Task: estimate the r²SCAN result for orthorhombic LaAm3N4 (Cmmm, #65).
Answer: net moment 2.2 μB/atom

Task: estimate the r²SCAN+U result for monoclinic MnP2O6 (C2/c, #15).
Answer: net moment 0.3 μB/atom

Task: estimate the r²SCAN+rVV10 result for Fr2NbAtBr5 (I4mm).
Answer: net moment 0.1 μB/atom

Task: estimate the r²SCAN+rVV10 result for tetragonal Ca8SnBi5 (I-4, #82).
Answer: net moment 0.0 μB/atom

Task: estimate the r²SCAN+rVV10 result for Fr2LiGdBr6 (Fm-3m).
Answer: net moment 0.7 μB/atom

Task: estimate the r²SCAN+U result for tetragonal LaCeAl2O6 (P4/mmm, #123).
Answer: net moment 0.1 μB/atom

Q: What does r²SCAN+rVV10 give for monoclinic Nb5Te8 (C2/m, #12)?
A: The net moment is 0.1 μB/atom.

Q: What does r²SCAN give for orthorhombic Gd3Mg2Au3In (Amm2, #38)?
A: The net moment is 0.0 μB/atom.

Q: What does r²SCAN+rVV10 give for monoclinic GaAl2SnSe6 (C2/c, #15)?
A: The net moment is 0.0 μB/atom.

Task: estimate the r²SCAN+rVV10 result for trigonal NaTlPuBr6 (P-31c, #163).
Answer: net moment 0.4 μB/atom

Q: What does r²SCAN+U+rVV10 give for monoclinic NaCu2MnBr6 (C2/c, #15)?
A: The net moment is 0.4 μB/atom.

Q: What does r²SCAN give for orthorhombic LiYb2F7 (Cmm2, #35)?
A: The net moment is 0.0 μB/atom.

Task: estimate the r²SCAN+U result for tetragonal WMo2O6 (P42/mnm, #136).
Answer: net moment 0.0 μB/atom

Q: What does r²SCAN+U give for rhombohedral Rb4La3PuO8 (R-3m, #166)?
A: The net moment is 0.3 μB/atom.

Task: estimate the r²SCAN+U result for rhombohedral Cs2Cu2IrO6 (R-3m, #166).
Answer: net moment 0.0 μB/atom

Q: What does r²SCAN give for trigonal Ti6Sb2N (P-3m1, #164)?
A: The net moment is 0.0 μB/atom.